Calculated properties

According to DFT-r2SCAN, Pd4FeMn3 in P2/m (biaxial ε_∥ = -0.5%, (001) plane) has a magnetization M of 2.11 μ_B/atom.

At the WC level, Mn2SeTe in Pmmn (using the Cd2SeTe cell parameters) shows a magnetization M of 2.44 μ_B/atom.

According to DFT (LDA), Ni4Pt3Mn in P4/mmm (biaxial ε_∥ = -0.5%, (001) plane) (remark: not the ground state) has a magnetization M of 0.29 μ_B/atom.

According to DFT (LDA), Fe2Ca3O5Br2 in I4/mmm (biaxial ε_∥ = -4.5%, (001) plane) has a magnetization M of 0.56 μ_B/atom.

At the DFT-HSE06 level, Ir3MnO8 in R-3m (-1% [11-20] uniaxial strain) (remark: doubtful: the cells may be in different spin or electronic states, so their differences needn't come from the stated change) shows a magnetization M of 0.17 μ_B/atom.

According to MS-B86bl, Fe3Mo in Pm-3m has a magnetization M of 0.50 μ_B/atom.

At the DFT-r2SCAN level, HgMn3Se3Te in P3m1 (spins ferromagnetic) shows a magnetization M of 1.88 μ_B/atom.

At the r2SCAN+SOC level, TiMnTe8 in P422 shows a magnetization M of 0.36 μ_B/atom.

According to DFT-PBEsol, CoAg2Ru2 in R3m (up-up-down spin configuration) has a magnetization M of 0.10 μ_B/atom.

At the DFT-r2SCAN level, MnAl2 in P4/mmm shows a magnetization M of 0.61 μ_B/atom.

According to r2SCAN+rVV10, Lu4Sc2RhO12 in P1 has a magnetization M of 0.16 μ_B/atom.

At the DFT-PBEsol level, NiPd4Co3 in Pmm2 (uniaxially strained by +1% along [010], zero transverse strain) shows a magnetization M of 0.99 μ_B/atom.

According to DFT-HSE06, CoRu5Sn6 in C2/m (-2.4% biaxial strain in the (001) plane) has a magnetization M of 0.39 μ_B/atom.

At the PBEsol+SOC level, AlNiCo2 in P4/mmm shows a magnetization M of 0.71 μ_B/atom.

According to MS-PBEl, ReNiSn in F-43m (on the lattice of MnNiSn) has a magnetization M of 0.81 μ_B/atom.

At the DFT-r2SCAN level, CuFeSe3 in R-3 shows a magnetization M of 0.00 μ_B/atom.